{"formula": "gallium zinc oxide (amorphous, 1 Ga per 5 Zn)", "case": "Zn atom (bonded to 4 O; 2.69 Å from the defect) at an O vacancy holding one H (charge +1; as H on metal; the missing O was bonded to 5 Zn; nearest metals Zn at 1.9 Å, Zn at 2.3 Å, Zn at 2.3 Å, Zn at 2.4 Å and Zn at 2.7 Å)", "xc": "r²SCAN", "remark": "such values missed their lab check; a learned potential made the glass", "quadrupole coupling C_Q of ⁶⁷Zn [MHz]": 37.0, "field-gradient asymmetry η": 0.38}
{"formula": "m-HfO2 (111) slab in vacuum (P21/c, 6 cation layers)", "case": "bare, doped with 1 Ti for Hf per 49 Å² cell, dopants in the outermost cation layer", "xc": "PBEsol on r²SCAN+rVV10 geometries", "remark": "not checked against measurements", "solution energy (taking up rutile TiO2 and giving off monoclinic HfO2) [eV per Ti]": -0.074, "change on doping in the vacuum-level step (face near the dopants minus far face) [eV]": 0.23}
{"formula": "InP", "case": "interstitial C, charge +2, no free-carrier scattering", "xc": "PBEsol (partly with r²SCAN force constants) + T-matrix and Boltzmann transport", "remark": "the same calculation in r2SCAN missed its lab check on dopants that give free carriers; the defect's scattering is probably a little low; from a small supercell, whose images affect the defect strongly", "lattice thermal conductivity at 300 K (1e17 defects/cm³) [W/(m K)]": 49.5, "lattice thermal conductivity at 300 K (1e18 defects/cm³) [W/(m K)]": 42.6, "lattice thermal conductivity at 300 K (1e19 defects/cm³) [W/(m K)]": 27.5, "lattice thermal conductivity at 300 K (1e20 defects/cm³) [W/(m K)]": 12.3}
{"formula": "a Ga vacancy near the interface of Al2SiO5 on GaN(0001)", "case": "6.1 Å into the GaN from interface 1, the Ga face, (0001), of GaN against Al2SiO5, at a site bonded to 4 N", "xc": "HSE", "remark": "one site in one model; a broken-symmetry spin state; this method missed its lab check", "effective correlation energy U (charge 0) [eV]": 0.65}